First-principles data

Hf2KN3 [#63]
functional: r2SCAN
splitting of the top two valence bands: 0.00 eV

CeAgNSe [P4/nmm]
functional: r2SCAN
splitting of the top two valence bands: 0.00 eV

Au2BaGeSe2S2 [#5]
functional: r2SCAN+rVV10
splitting of the top two valence bands: 1.13 eV

Sr2NCl [#166]
functional: r2SCAN
splitting of the top two valence bands: 0.00 eV

C13H15F3N2OS [#4]
functional: r2SCAN+rVV10
splitting of the top two valence bands: 0.00 eV

C2H5NO [R3c]
functional: r2SCAN+rVV10
splitting of the top two valence bands: 0.00 eV

GaTlSb2O8 [#65]
functional: r2SCAN
splitting of the top two valence bands: 0.14 eV

C17H14N2O [#2]
functional: r2SCAN+rVV10
splitting of the top two valence bands: 0.00 eV

Cu3Na2CsP2 [#166]
functional: r2SCAN
splitting of the top two valence bands: 0.00 eV

SnPO4 [#12]
functional: r2SCAN
splitting of the top two valence bands: 0.78 eV

ZrMgTeO6 [#163]
functional: r2SCAN
splitting of the top two valence bands: 0.00 eV

C20H28NiS6 [#2]
functional: r2SCAN+rVV10
splitting of the top two valence bands: 0.04 eV

Li3SbO4 [P2/c]
functional: r2SCAN
splitting of the top two valence bands: 0.00 eV

V2SrCs2O7 [#15]
functional: r2SCAN
splitting of the top two valence bands: 0.00 eV

Na4MgS6C6N6 [#163]
functional: r2SCAN
splitting of the top two valence bands: 0.00 eV

C18H16N2O2S2 [#2]
functional: r2SCAN+rVV10
splitting of the top two valence bands: 0.06 eV

C11H12FIN4O3 [#1]
functional: r2SCAN+rVV10
splitting of the top two valence bands: 1.01 eV

RbNaAg2Se2 [P-3m1]
functional: r2SCAN+rVV10
splitting of the top two valence bands: 0.00 eV

TeS2 [#166]
functional: r2SCAN+rVV10
splitting of the top two valence bands: 1.05 eV

NiFr2P2 [#63]
functional: r2SCAN+rVV10
splitting of the top two valence bands: 0.41 eV

C6H5K2NaO7 [#2]
functional: r2SCAN+rVV10
splitting of the top two valence bands: 0.02 eV

Tl2O [#166]
functional: r2SCAN+rVV10
splitting of the top two valence bands: 0.75 eV

Ni2CsS3 [#164]
functional: r2SCAN
splitting of the top two valence bands: 0.00 eV

C14H22N2NiO4S4 [#2]
functional: r2SCAN+rVV10
splitting of the top two valence bands: 0.09 eV